DFT results

Within r²SCAN, Ca3HfZr2Sb6 (calcium hafnium zirconium antimonide) in Cm is found to have an average volume per atom of 28.6 Å³ per atom.
Hf4 S6 Se4 Ti1 in P3m1 (+1% uniaxial strain along [1-100]) was studied in rVV10, where its lowest q = 0 optical phonon frequency ν_opt (minus sign if imaginary) equals 12.74 cm⁻¹.
Within r²SCAN, the Ta-Mn compound Ta3Mn in P4/mmm is found to have a lowest q = 0 optical phonon frequency ν_opt (minus sign if imaginary) of 108.6 cm⁻¹.
Within PET-OMat-S (machine-learned potential), SrNiRuSi2 (strontium nickel ruthenium silicide) in F222 is found to have a highest phonon frequency at q = 0 for the cell used in the calculation of 408.2 cm⁻¹.
Within TM, C6 Si3 Ta2 Ti1 in P3m1 is found to have a ΔH_f of -0.04 eV/atom.
InSe (indium selenide) in R-3m was studied in HSE06+D3, where its ρ_calc equals 5.328 g/cm³, its average nearest-neighbor distance ⟨d_NN⟩ equals 2.641 Å, its unit-cell edge length a equals 4.034 Å, its c-axis lattice parameter equals 25.72 Å and its average distance from the In site to the atoms in its nearest-neighbour shell equals 2.641 Å. When InSe (rhombohedral, R3m) is measured, the density is 5.59 g/cm³.
Within PBEsol, D019 Fe3Ga (+1.6% biaxial strain in the (10-10) plane) is found to have a lowest q = 0 optical phonon frequency ν_opt (minus sign if imaginary) of 133.1 cm⁻¹.
P1 Pd2 Si1 Sr1 in I4mm was studied in LDA, where its ΔH_f equals -0.90 eV/atom.
Within MACE-MPA-0 (machine-learned potential), As1 Cs2 F5 O1 in I4mm is found to have an average volume per atom of 22.2 Å³ per atom.
CsMgAgS2 (cesium magnesium silver sulfide) in Cmme was studied in HISS+SOC, where its calculated smallest direct gap equals 3.761 eV, its Hill shear modulus equals 8.89 GPa, its VRH Young's modulus equals 23.31 GPa, its isotropic Poisson ratio (VRH) equals 0.311, its longitudinal wave velocity of the polycrystalline aggregate equals 2.879 km/s and its transverse elastic wave velocity in the polycrystal equals 1.507 km/s.
rhombohedral graphite (C) in R-3m (-2.4% biaxial strain in the (0001) plane) was studied in rev-vdW-DF2, where its strain energy per atom equals 42.37 meV/atom and its average in-plane stress (σ_xx + σ_yy)/2 (tensile > 0) equals -33.68 GPa.
Within PET-OMat-S (machine-learned potential), the Rb-Na-Zn-Bi compound RbNaZn2Bi2 in P-3m1 is found to have a lowest q = 0 optical phonon frequency ν_opt (minus sign if imaginary) of 30.23 cm⁻¹.